Simulation summary

Compound & Symmetry & Theory & Enthalpy of formation [eV/atom] & lab value \\
\hline
Bi1 La1 Te2 & R-3m, no. 166 & r²SCAN+rVV10 & -0.71 & - \\
Al2 B1 & P-3m1, no. 164 & DFT-r2SCAN & 0.02 & - \\
KNa2Tl2 & R-3m & DFT-r2SCAN & -0.12 & - \\
antifluorite Rb2S & - & DFT-r2SCAN & -1.21 & formation enthalpy -361 kJ/mol (298 K) \\
H2 Hf1 Pd1 Zr1 & I4mm, no. 107 & DFT-r2SCAN & -0.58 & - \\
Au1 Ba2 Bi1 & Fm-3m, no. 225 & r²SCAN+rVV10 & -1.03 & - \\
Zn2Sn4As5 & P-3m1 & r²SCAN+rVV10 & -0.10 & - \\
SnGeO3 & R-3 & r²SCAN+rVV10 & -1.72 & - \\
Pt1 Se1 Sn1 & Pca2_1, no. 29 & DFT-r2SCAN & -0.64 & - \\
ordered GeI1.5Cl0.5 & P3m1, no. 156 & r²SCAN+D4 & -0.43 & - \\
B2 Hf1 W1 & Amm2, no. 38 & DFT-r2SCAN & -0.70 & - \\
Rb2MgSiO4 & Cmc21 & DFT-r2SCAN & -2.61 & - \\
Au2 In2 Li3 Mg1 & P-4m2, no. 115 & DFT-r2SCAN & -0.52 & - \\
LuYRh2 & Fm-3m & DFT-r2SCAN & -0.94 & - \\
Pd2BrCl3 & P1 & r²SCAN+rVV10 & -0.63 & - \\
Hg3PoF6 & P1 & rev-vdW-DF2 & -1.60 & - \\
GaAsO4 & I-4 & DFT-PBEsol & -1.53 & GaAsO4 (P3121): formation enthalpy -240.6 kcal/mol, or -1.739 eV/atom (298 K) \\
shandite-type Ni3In2S2 & - & r²SCAN+rVV10 & -0.50 & - \\
SnPo2 & P-3m1 & DFT-r2SCAN & -0.04 & - \\
Nb1 Ta2 & Fmmm, no. 69 & DFT-r2SCAN & 0.00 & - \\
VNiSn & P63/mmc & DFT-r2SCAN & -0.19 & - \\
antiperovskite Sc3AlC & - & DFT-r2SCAN & -0.69 & - \\
Cu1 P1 S1 Si1 & Pmn2_1, no. 31 & DFT-r2SCAN & -0.44 & - \\
Na1 Pb2 Sn1 & P4/mmm, no. 123 & r²SCAN+rVV10 & -0.12 & - \\